InGaMgO₄ (space group R3m), Li_Mg, substitution level 1/4 by PBE → substitution energy 3.72 eV
SnSi₂Ge₃ (space group P3m1), In_Sn, substitution level 1/4 by LDA (remark: doubtful: it includes the strain energy of another functional's geometry) → substitution energy 0.09 eV